Computed values

Ga4BAs3Sb2 (No. 160); PBEsol; lowest q = 0 optical phonon frequency ν_opt (minus sign if imaginary): 35.76 cm^-1
InGa2P2As (No. 119); GFN1-xTB (tight binding); lowest q = 0 optical phonon frequency ν_opt (minus sign if imaginary): 61.82 cm^-1
TaZr2Te6 (No. 164); r2SCAN+D3(BJ); lowest q = 0 optical phonon frequency ν_opt (minus sign if imaginary): 20.40 cm^-1
Ba2NaIn (No. 225); HSE06; lowest q = 0 optical phonon frequency ν_opt (minus sign if imaginary): 34.11 cm^-1
NbZn2 (No. 139); HSE03; lowest q = 0 optical phonon frequency ν_opt (minus sign if imaginary): 151.8 cm^-1
Cd5ZnS4Se2 (No. 25); r2SCAN; lowest q = 0 optical phonon frequency ν_opt (minus sign if imaginary): 33.85 cm^-1; ε_∞ (isotropic average): 5.842; direction-averaged n(0): 2.417
TiNi3 (No. 221), cell parameters taken from TiRh3; PET-OMat-S (machine-learned potential); lowest q = 0 optical phonon frequency ν_opt (minus sign if imaginary): 117.2 cm^-1
CaAgMgSi2 (No. 119), cell parameters taken from CaAgZnSi2; MACE-MPA-0 (machine-learned potential); lowest q = 0 optical phonon frequency ν_opt (minus sign if imaginary): 88.14 cm^-1